DFT results

Formula	Space group	Case	Method	Remark	ΔE_f [eV]
monoclinic MgCu9Sn2	C2/m, no. 12	neutral Cu-on-Sn antisite, 36-atom cell, chemical potentials of the pure elements	SevenNet-0 (machine-learned potential)	-	0.17
monoclinic La6NSe3S2	C2/m, no. 12	neutral vacant La site (site 2 of 2), 36-atom cell, chemical potentials of the pure elements	DFT-LDA	doubtful: it includes the strain energy of another functional's geometry	3.02
Cs3As	P63cm	neutral As vacancy, 24-atom cell, Cs-rich	HSE06 hybrid DFT	doubtful: it includes the strain energy of another functional's geometry	1.26
Ge2BiGaTe5	R3m	neutral Ge-on-Bi antisite, 36-atom cell, from the pure elements	HSE06 hybrid DFT	doubtful: it includes the strain energy of another functional's geometry	0.20